the zirconium chromium manganese oxide ZrCr2MnO8 [Cm, monoclinic] was studied in DFT (PBEsol), where its theoretical bandgap energy equals 0.00 eV.

Ag2Au3In [C2] was studied in r2SCAN meta-GGA, where its theoretical bandgap energy equals 0.00 eV.

Within DD-r²SCANH, LaF2I [R-3m, rhombohedral] ((0001) biaxial strain, ε = +3%) is found to have a theoretical bandgap energy of 5.99 eV.

VPt2Al4 [R-3m] was studied in optB88-vdW (remark: not the ground state), where its theoretical bandgap energy equals 0.00 eV.

Within HSE06 hybrid DFT, the yttrium niobium oxide Y3NbO7 [Cmcm, orthorhombic] ((001) biaxial strain, ε = +0.8%) is found to have a theoretical bandgap energy of 4.46 eV.

Within optB88-vdW, C4H5NO4S [P-1, triclinic] ((001) biaxial strain, ε = +1.5%) is found to have a theoretical bandgap energy of 3.74 eV.

Within r²SCANh, LiCs2NF6 [Fm-3m, cubic] (P = 9 GPa) is found to have a theoretical bandgap energy of 3.91 eV.

Within sX-LDA, MgPt2Al [P4/mmm] (+1% uniaxial strain along [001]) is found to have a theoretical bandgap energy of 0.00 eV.

Within PBEsol+SOC, the Li-Zr-Mo compound LiZr2Mo [P4/mmm, tetragonal] is found to have a theoretical bandgap energy of 0.00 eV.

Within DSH, the barium yttrium oxide Ba2Y2O5 [P4/mmm, tetragonal] is found to have a theoretical bandgap energy of 4.74 eV.

the Nb-Rh-Al compound NbRh4Al [F-43m, cubic] was studied in MS-PBEl, where its theoretical bandgap energy equals 0.00 eV.

Within HSE12s, the barium iron lead oxide Ba2FePbO6 [Fm-3m, cubic] (P = 3 GPa) (remark: not the ground state) is found to have a theoretical bandgap energy of 0.00 eV.